Computed values

NaAgAu2O2 (No. 67), superlattice, 1/1 stacking
functional: AM05
remark: doubtful
mh* (harmonic average over directions): 0.693 mₑ

MoS2, 2D sheet, 2L, θ = 0°, S-over-hollow registry
functional: HSE06
remark: doubtful
electron affinity χ: 4.0 eV